With TASK, we obtain for Mo2S3Se (space group #160) a computed gap between filled and empty levels of 0.199 eV.

Calculations on the neutral S vacancy (V_{S}) (site 2 of 3) in CdHgSTe (space group #156) (36-atom host supercell) with r2SCAN yield a computed gap between filled and empty levels of 0.000 eV.

Calculations on Cd substituting for Si (Cd_{Si}) in hexagonal CrSi2 (4.17% Cd doping) with LDA+SOC (remark: doubtful: the moment doesn't fit the electron count, so bands are partly filled on this k-mesh) yield a computed gap between filled and empty levels of 0.000 eV.

Calculations on the neutral Ti vacancy (V_{Ti}) in CuTiO3 (space group #2) (30-atom host supercell) with HSE06 yield a computed gap between filled and empty levels of 1.396 eV, a net spin moment of the cell of 0.000 μB and a largest spin moment on one atom of 0.755 μB.